Simulation summary

When SrScAg5 in I-4m2, No. 119 is calculated with DFT-LDA (remark: doubtful: it includes the strain energy of another functional's geometry), the formation energy is -0.16 eV per atom. When BaGaPO in P3m1, No. 156 is calculated with PBEsol+D3, the formation energy is -1.57 eV per atom. We ran r²SCAN on cesium sodium indium chloride in Fm-3m, No. 225 and found that its formation energy is -1.98 eV per atom. We ran DFT-LDA on AgSbO3 in C2/m and found that its formation energy is -1.26 eV per atom. We ran r²SCAN on Na2ScCl5 in P4/mmm, No. 123 and found that its formation energy is -2.10 eV per atom. We ran vdW-DF-cx on ordered Zn0.2Hg0.8S0.8Te0.2 in I-4, No. 82 (remark: doubtful: it includes the strain energy of another functional's geometry) and found that its formation energy is -0.26 eV per atom. When LaCePt2In6 in Amm2, No. 38 is calculated with DFT-LDA (remark: doubtful: it includes the strain energy of another functional's geometry), the formation energy is -0.55 eV per atom. When NaTbO2 in I41/amd, No. 141 is calculated with r²SCAN, the formation energy is -3.05 eV per atom.